Pt$_{4}$Ni in I4/m, tetragonal by MACE-MPA-0 (machine-learned potential) -> highest Γ-point phonon frequency of the simulation cell 188.1 cm-1
Ag$_{2}$CdGeSeTe$_{3}$ in Cm, monoclinic, +2% strain along [100], no Poisson relaxation by SG4 -> lowest optical-branch frequency at the BZ center (negative for an imaginary mode) 26.33 cm-1
NaSr$_{2}$AcTe$_{3}$Se in Pm, monoclinic by HSE06 -> mean separation ⟨d⟩ between tellurium and its 6 closest neighbors 3.302 Å, mean separation ⟨d⟩ between selenium and its 6 closest neighbors 3.227 Å
SnGe7As8Se8 in P2 by r2SCAN+D3(BJ) -> mean atomic volume 26 Å3/atom